First-principles data

Q: What does DFT (LDA) give for BaSrBi$_{2}$O$_{5}$ [No. 62] (remark: doubtful: it includes the strain energy of another functional's geometry)?
A: The alloy formation enthalpy from the Pnma parent compounds Sr$_{2}$Bi$_{2}$O$_{5}$ and Ba$_{2}$Bi$_{2}$O$_{5}$ is 7.924 meV atom⁻¹.